r2SCAN predicts that O on As's site at the Ga core of the Frank partial of vacancy type in cubic GaAs [F-43m] (Burgers vector b = 1/3⟨111⟩, dislocation line ∥ ⟨110⟩, stacking fault plane (111), most stable core found, defect spacing along the line 16.0 Å) (remark: this method missed its lab check in Si; includes the potential of a charged line, which depends on the cell) has a binding energy to the dislocation (positive = attractive) at a Fermi level 0.09 eV above the VBM of 0.94 eV and a binding energy to the dislocation (positive = attractive) at a Fermi level 0.85 eV above the VBM of 1.43 eV.
r2SCAN gives As on In's site at the In core of the 30° Shockley partial in cubic InP [F-43m] (Burgers vector 1/6⟨112⟩, line along ⟨110⟩, glide plane (111), core structure: glide set, with its core atoms paired along the line, one defect per 16.7 Å of line) (remark: this method missed its lab check in Si; includes the potential of a charged line, which depends on the cell) a binding energy to the dislocation (positive = attractive) at a Fermi level 0.56 eV above the VBM of 1.75 eV and a binding energy to the dislocation (positive = attractive) at a Fermi level 1.01 eV above the VBM of 1.11 eV.
dielectric-dependent r2SCAN hybrid on r2SCAN geometries predicts that Cu on Si's site at the threading edge (a-type) dislocation in hexagonal SiC [P63mc] (4H, Burgers vector b = 1/3⟨11-20⟩, dislocation line ∥ [0001], (1-100) glide plane, most stable core found, one defect every 10.1 Å along the dislocation) (remark: the same calculation in r2SCAN missed its lab check in Si; may not be converged with the cell's size; a better reconstructed core would probably bind less) has an E_b to the dislocation (q = -1, E_b > 0 attractive) of 3.04 eV.
r2SCAN predicts that interstitial Ti at the 90° Shockley partial in cubic Si [Fd-3m] (Burgers vector 1/6⟨112⟩, line along ⟨110⟩, glide plane (111), core structure: glide set, with the single-period reconstruction, one defect per 15.4 Å of line) (remark: this method missed its lab check; the clean core has a lower form, which was corrected for) has an E_b to the dislocation (q = +1, E_b > 0 attractive) of 0.36 eV and an E_b to the dislocation (q = 0, E_b > 0 attractive) of 0.61 eV.